Formula  Space group  Case  Functional  Work function [eV]
Sc₂OsZn  #225  (331) surface  DFT (r2SCAN)  3.59
CoNi₂  #71  (110) surface  DFT (r2SCAN)  4.99
Ti₆Mn₅Al  #71  (123) surface  DFT (r2SCAN)  4.26
TiRh₂Be  #225  (100) surface  DFT (r2SCAN)  3.73
Y6RhAg5  Cmmm  (041) surface  DFT (r2SCAN)  2.93
Y₄GeN₃  #194  (213̄0) surface  DFT (r2SCAN)  2.27
Pt₇Ag  #225  (110) surface  DFT (r2SCAN)  5.17
NbNiB  Cmcm  (111) surface, no spin  DFT (r2SCAN)  4.51
La₂WN₃  #12  (001) surface  DFT (r2SCAN)  2.11
Zr₅Bi  #65  (100) surface  DFT (r2SCAN)  3.71
Sc3Ir5Si2  P4/mbm  (311) surface  r²SCAN+rVV10  4.41
V₅Si₃B  #193  (112̄2) surface  DFT (r2SCAN)  4.40